Simulation summary

crystal	symmetry	functional	result	observed
trigonal Mn2ZnAs2	#164	r2SCAN	formation energy -0.31 eV/atom	-
rock-salt PbSe	Fm-3m	revTPSS	TO phonon at Γ 54.2 cm⁻¹	zone-centre TO phonon 44 cm⁻¹ (NaCl type, 77 K)